First-principles data

Crystal, Symmetry, Theory, rms vibrational amplitude of oxygen in the c direction at 298 K [Å], u_rms of O perpendicular to c at 298 K [Å]
YCrB₂O₆, R-3, r2SCAN+U, 0.089, 0.072